{"compound": "[Ta(O2)(OH)5]²⁻(aq)", "system": "distorted pentagonal bipyramidal, singlet, ligand bound by 2 O; ligand, in any protonation state: peroxide", "method": "ωB97M-V/SMD//B3LYP-D4 with no outer waters", "lowest Wiberg bond order from Ta to the ligand's O": 0.64, "highest Wiberg bond order from Ta to the ligand's O": 0.65, "smallest WBI between Ta and coordinated OH⁻": 0.62, "max Wiberg BO for Ta–hydroxo bonds": 0.67}